First-principles data

With HSE06, we obtain for the (100) facet of intermetallic Pt5Al (C2/m) (d_slab = 5.7 Å) a WF of 5.36 eV. Calculations on the (110) surface of Pt3AuZn4 (P4/mmm) (8.1 Å film) with r2SCAN yield a WF of 4.80 eV. Calculations on the (100) facet of BaIr2BAs (I4mm) (d_slab = 7.9 Å) with PBEsol yield a WF of 3.89 eV. With r2SCAN+rVV10, we obtain for the (100) surface of CaPdMnGe2 (I-4m2) (8.3 Å film) a WF of 4.12 eV. Calculations on a (110) thin film of intermetallic MgYPt2 (approximately 7 Å thick, with Al on the outermost Mg sites) with HSE03+SOC (remark: doubtful) yield a WF of 3.70 eV. With mBEEF, we obtain for the (110) facet of ordered InP0.5As0.5 (P4/mmm) (d_slab = 13.9 Å) a WF of 4.86 eV. With AM05, we obtain for the (100) facet of intermetallic V3W2Mo3 (Immm) (d_slab = 6.1 Å) a WF of 3.46 eV. Calculations on the (110) facet of Si4C (I4_1/amd) (d_slab = 9.9 Å) with PBEsol yield a WF of 4.48 eV. Calculations on the (100) facet of intermetallic Pt4ZnAl3 (I4/mmm) (d_slab = 6.0 Å) with PBEsol yield a WF of 4.85 eV. With PBEsol, we obtain for the (110) facet of intermetallic Ti4RhAg (P4/mmm) (d_slab = 4.2 Å) a WF of 4.03 eV. Calculations on the (100) surface of MgLaRhSi2 (I-4m2) (8.2 Å film) with vdW-DF-cx yield a WF of 3.07 eV. Calculations on a (001) thin film of intermetallic BaY3Ru (thickness ≈ 13 Å, indices referred to the ordered cell, Sr substituted for the outermost Ba) with HSE06 (remark: doubtful) yield a WF of 2.89 eV.